{"formula": "amorphous InGaZnO4 (cooled at 3 K/ps)", "case": "In atom (bonded to 6 O at 2.13 to 2.33 Å), defect-free, quenched sample 8", "xc": "DFT-r2SCAN", "remark": "such values missed their lab check, which had only other elements; a learned potential made the glass", "¹¹⁵In nuclear quadrupole coupling constant (C_Q) [MHz]": -145, "EFG tensor asymmetry": 0.58}
{"formula": "Ga/Ta co-substituted Pca2₁ HfO₂ (Ga on 12.5% of cation sites, Ta on 12.5% of cation sites)", "case": "stress-free, one quasi-random Hf24Ga4Ta4O64 cell, single domain, axis 1 the long one and 3 along the polarization as counted from fluorite", "xc": "DFT-r2SCAN", "remark": "not checked against measurements; the polar phase is strongly distorted; functionals disagree widely", "piezoelectric stress coefficient e33 [C/m2]": -3.88}
{"formula": "zinc-blende-type AlN alloyed with Yb at a cation fraction of 8.33%", "case": "stress-free, one quasi-random Al44Yb4N48 cell", "xc": "r2SCAN+rVV10", "remark": "not checked against measurements", "a-axis length [Å]": 4.429}
{"formula": "Si(100)-(2×1) with H-Si-Si-H surface dimers (one H per dimer atom)", "case": "reaction PH3 → PH2* + H* (opening one of the surface's Si-Si bonds), 1.18 nm² cell", "xc": "rev-vdW-DF2//r2SCAN+rVV10", "remark": "r2SCAN+rVV10 missed its lab check on barriers", "reaction barrier from the adsorbed state [eV]": 1.45, "apparent activation energy relative to the separated reactants [eV]": 1.24}
{"formula": "clean NiSi(010) surface (indexed in Pnma with b as the shortest axis)", "case": "F atom (in F5W; bonded to W; F-W 1.91 Å; one of 3 alike) of reacted WF6 (split into F5W (on Si) and F (on Si)), coverage 0.89 per nm²", "xc": "RPBE ΔSCF on r2SCAN+rVV10 geometries", "remark": "its lab check passed, but had no case like this; the thin slab distorts; the surface is metastable, as it has a lower form; other products may be lower", "F 1s XPS peak position on a Fermi-referenced binding-energy scale calibrated with one measured line [eV]": 684.30}
{"formula": "Si_3≡C• defect near the interface of SiO₂ on the polar faces of 4H-SiC", "case": "0.8 Å into the 4H-SiC from interface 2, the C face, (000-1), of 4H-SiC against SiO2, total charge 0, reaction: C• + HF → C-F + H", "xc": "HISS + transition-state theory with a kT/h prefactor", "remark": "one path at one site in one model; not checked against measurements", "log₁₀ of the forward reaction rate (s⁻¹) including zero-point energy at 125 °C": -29.9, "log₁₀ of the forward reaction rate (s⁻¹) including zero-point energy at 400 °C": -12.2, "log10 k_−1 (k_−1 in s⁻¹, reverse step, ZPE-corrected) at 125 °C": 0.0, "log10 k_−1 (k_−1 in s⁻¹, reverse step, ZPE-corrected) at 400 °C": 5.5}
{"formula": "clean Mo(110)", "case": "reaction C3H7Si* → C3H7* + Si* at a full inhibitor layer of trichloro(propyl)silane (bound by Si(nPr)Cl3 → SiC3H7* + 3 Cl*; 2.0 per nm²), 1.54 nm² cell", "xc": "optB88-vdW//r2SCAN+rVV10", "remark": "r2SCAN+rVV10 missed its lab check on layers' densities and losses; other bonds change too; the products may lie far above their lowest places", "reaction energy excluding product desorption [eV]": 1.38}
{"formula": "low quartz (silicon dioxide)", "case": "rhenium at the silicon position, net spin 1 μB at charge 0 and 2 μB at charge -1, in a metastable form at charge -1", "xc": "DFT-HSE06", "remark": "such values missed their lab check", "reorganization energy in charge state 0, from the optimized geometry of charge state -1 [eV]": 1.39, "Huang–Rhys S of the final charge state 0 after a vertical transition at the geometry of charge state -1": 39, "effective harmonic phonon energy of the q = 0 potential energy curve in the 0/-1 configuration coordinate diagram [meV]": 29, "reorganization energy in charge state -1, from the optimized geometry of charge state 0 [eV]": 1.46, "Huang–Rhys S of the final charge state -1 after a vertical transition at the geometry of charge state 0": 37, "effective harmonic phonon energy of the q = -1 potential energy curve in the 0/-1 configuration coordinate diagram [meV]": 33}
{"formula": "tetragonal HfO₂ (P42/nmc)", "case": "clamped to the polar phase's (011) plane at -1% biaxial strain, in its own lowest orientation", "xc": "DFT-PBEsol", "remark": "not checked against measurements; the tetragonal cell is distorted, and is tetragonal only on average", "min(apc, bpc, cpc) [Å]": 5.093, "median of the three pseudocubic lattice parameters [Å]": 5.093, "pseudocubic long-axis length [Å]": 5.176}
{"formula": "HCl-exposed β-Si₃N₄(0001) with 6.0 NH₂/nm² and 6.0 NH/nm², after 2.7 HCl/nm² had adsorbed", "case": "removal of one surface atom as NH3(g), 1.50 nm² cell", "xc": "RPBE//r2SCAN+rVV10", "remark": "not checked against measurements; an upper bound", "energy required for removal at the least strongly held site found, any ligands being taken from the surface [eV]": 0.65}
{"formula": "α-Al2O3", "sg": "R-3c", "case": "Se on O's site, net spin 1 μB at charge +3 and 0 μB at charge +2, in a metastable form at charge +3", "xc": "DFT-HSE06", "remark": "one charge is never the lowest (negative U); such values missed their lab check", "reorganization energy in charge state +3, from the optimized geometry of charge state +2 [eV]": 1.25, "Huang–Rhys S of the final charge state +3 after a vertical transition at the geometry of charge state +2": 27, "effective harmonic phonon energy of the q = +3 potential energy curve in the +3/+2 configuration coordinate diagram [meV]": 36, "reorganization energy in charge state +2, from the optimized geometry of charge state +3 [eV]": 1.54, "Huang–Rhys S of the final charge state +2 after a vertical transition at the geometry of charge state +3": 32, "effective harmonic phonon energy of the q = +2 potential energy curve in the +3/+2 configuration coordinate diagram [meV]": 40}
{"formula": "3C-SiC", "sg": "F-43m", "case": "La on Si's site, charge -1, no free-carrier scattering, 1e20 defects/cm³", "xc": "PBEsol (partly with r2SCAN force constants) + T-matrix and Boltzmann transport", "remark": "the same calculation in r2SCAN missed its lab check on dopants that give free carriers; from a small supercell, whose images affect the defect strongly", "average inverse relaxation time for phonon-defect scattering at 2 THz (mass term only) [ns⁻¹]": 1.7, "average inverse relaxation time for phonon-defect scattering at 3 THz (mass term only) [ns⁻¹]": 16, "average inverse relaxation time for phonon-defect scattering at 4 THz (mass term only) [ns⁻¹]": 190, "average inverse relaxation time for phonon-defect scattering at 6 THz (mass term only) [ns⁻¹]": 170, "average inverse relaxation time for phonon-defect scattering at 8 THz (mass term only) [ns⁻¹]": 70, "average inverse relaxation time for phonon-defect scattering at 12 THz (mass term only) [ns⁻¹]": 65}